Calculated properties

## rhombohedral bismuth triiodide
r²SCAN+rVV10, averaged at 300 K results
mean hole effective mass mh*: 1.94 m_0

## Al1 Sc1 Se3 in Ama2
a calculation of effective masses (r²SCAN on HSE06+D3's structure, without spin-orbit coupling) results
mean hole effective mass mh*: 0.55 m_0
conduction-band density of states effective mass: 2.16 m_0
lightest principal electron mass: 0.35 m_0
electron effective mass in the heaviest direction: 25.67 m_0
CB to CB+1 separation ΔE at the CBM k-point: 0.09 eV
density of states effective mass of holes mdh: 0.75 m_0

## PtS in P42/mmc
a calculation of effective masses (r²SCAN on HSE06's structure, without spin-orbit coupling) results
mean hole effective mass mh*: 0.85 m_0
conduction-band density of states effective mass: 1.11 m_0
lightest principal electron mass: 0.74 m_0
electron effective mass in the heaviest direction: 1.17 m_0
CB to CB+1 separation ΔE at the CBM k-point: 0.85 eV
density of states effective mass of holes mdh: 3.29 m_0

## Ga2Al2SbAs3 in Fmm2
r²SCAN+rVV10, averaged at 300 K results
mean hole effective mass mh*: 0.41 m_0

## Ca1 In2 Te4 in I-42m
r²SCAN+rVV10, averaged at 300 K results
mean hole effective mass mh*: 1.44 m_0

## LiBiO2 in P2/c
r²SCAN, averaged at 300 K results
mean hole effective mass mh*: 1.48 m_0

## BiSbO2I2 in P4mm
r²SCAN+rVV10, averaged at 300 K results
mean hole effective mass mh*: 0.85 m_0

## Al1 As4 Cu1 Si2 in I-4
a calculation of effective masses (r²SCAN on HSE06's structure, without spin-orbit coupling) results
mean hole effective mass mh*: 0.42 m_0
conduction-band density of states effective mass: 0.64 m_0
lightest principal electron mass: 0.32 m_0
electron effective mass in the heaviest direction: 0.62 m_0
CB to CB+1 separation ΔE at the CBM k-point: 0.31 eV
density of states effective mass of holes mdh: 0.66 m_0

## Be1 P2 Se6 Zn1 in R3
r²SCAN+rVV10, averaged at 300 K results
mean hole effective mass mh*: 0.88 m_0

## Cl4 I1 Rb1 in C2/c
r²SCAN+rVV10, averaged at 300 K results
mean hole effective mass mh*: 3.45 m_0

## BiBrCl2 in Immm
r²SCAN+D4, averaged at 300 K results
mean hole effective mass mh*: 0.37 m_0

## B6 O13 Zn4 in I-43m
r²SCAN, averaged at 300 K results
mean hole effective mass mh*: 4.61 m_0